Simulation summary

With OFR2, we obtain for a neutral hydrogen interstitial in cubic perovskite VCsF₃ (30 atoms per supercell) a total magnetic moment per cell of 0.999 Bohr magnetons and a largest atomic spin magnetic moment of 2.650 Bohr magnetons. Calculations on AuAsTe (space group Cm) with PBEsol (remark: without LO-TO splitting) yield a highest optical phonon frequency at Γ of 174 cm^-1. Calculations on substitutional silicon on the carbon site in antiperovskite ZnNi₃C (1-in-8 replacement) with LDA (remark: doubtful: it includes the strain energy of another functional's geometry) yield a substitution energy of 0.5 eV. Calculations on the (0001) surface of Co (space group P6/mmm) (5.6 Å film) with HSE06 (remark: doubtful: it includes the strain energy of another functional's geometry) yield a γ_surf of 1.3 J/m². In the lab, Co (Fm-3m) shows a mean surface energy of 2.282 J/m² (high temperature, near melting point). With PBEsol, we obtain for ZnMg₄STe₄ (space group P1) an E_onset (α = 10 μm⁻¹) of 3.093 eV, a reflectance R at λ = 589 nm of 23.93 %, a refractive index at 589 nm of 2.915, an imaginary refractive index (589 nm) of 0.018, a refractive index at 193 nm of 1.622 and an imaginary refractive index (193 nm) of 2.395. With PBEsol, we obtain for Au₅Ag₃Ti₆ (space group Amm2) an average nearest-neighbor distance around Ag (CN = 10) of 2.821 Å. With vdW-DF, we obtain for a neutral oxygen vacancy in Cu₃InO₂ (space group Pccm) (24 atoms per supercell, pure elements as reference) (remark: doubtful: it includes the strain energy of another functional's geometry) a ΔEf of 2.0 eV. With r²SCAN, we obtain for a (112̄0)-oriented surface of GaInAg₂Y₄ (space group R3̄m) (7.7-Å-thick slab) a γ_surf of 1.1 J/m². Calculations on the (101) surface of BaRh2Ge2 (space group I4/mmm) (3.9 Å film) with r²SCAN yield an avg. NN distance rNN of 2.570 Å, a slab thickness between the outermost nuclei of 3.199 Å and a min. internuclear distance of 2.350 Å. Calculations on a neutral tungsten vacancy in WRb₂ClBr₅ (space group I4mm) (36 atoms per supercell) with r2SCAN+SOC (remark: doubtful: a missing or small moment may come from starting with too little spin, or none) yield an average DOS within approximately ±0.4 eV of the Fermi level of 0.543 states/eV per atom. With HSE06, we obtain for BiInS₂ (space group R3̄m) a calculated band gap of 0.0 eV. Calculations on ZrMgSe₂ (space group P6₃/mmc) with PBEsol yield a lowest zone-center optical phonon frequency (negative if imaginary) of 66.65 cm^-1.